compound & symmetry & functional & remark & mean electronic relative permittivity & long-wavelength refractive index (mean over directions) \\
\hline
Au2ZnSiS2Te2 & C2 & PBEsol & doubtful & 10.37 & 3.219 \\